Simulation summary

MnMoNb<sub>4</sub> (space group P4/mmm, No. 123), (101) slab, nonmagnetic calculation | DFT-r2SCAN | E<sub>surf</sub> 2.81 J/m2
Sb<sub>3</sub>Se<sub>6</sub>Y (space group P2<sub>1</sub>/m, No. 11), (100) slab | r2SCAN+rVV10 | E<sub>surf</sub> 0.27 J/m2
Cu<sub>3</sub>O<sub>12</sub>Ru<sub>4</sub> (space group Im-3, No. 204), (110) slab | DFT-r2SCAN | E<sub>surf</sub> 1.40 J/m2
NS<sub>3</sub>Sc<sub>3</sub> (space group Pnma, No. 62), (001) slab | DFT-r2SCAN | E<sub>surf</sub> 0.55 J/m2
CrN<sub>4</sub>Zn<sub>3</sub> (space group Pmn2<sub>1</sub>, No. 31), (120) slab, nonmagnetic calculation | DFT-r2SCAN | E<sub>surf</sub> 1.13 J/m2
Fe13Zn3 (space group Pm-3m), (110) surface | DFT-r2SCAN | E<sub>surf</sub> 2.19 J/m2
Pr2SeS2 (space group P-3m1), (01-13) surface | DFT-r2SCAN | E<sub>surf</sub> 0.60 J/m2
chalcopyrite ZnGeSb2 (space group I-42d), (116) surface | r2SCAN+rVV10 | E<sub>surf</sub> 0.70 J/m2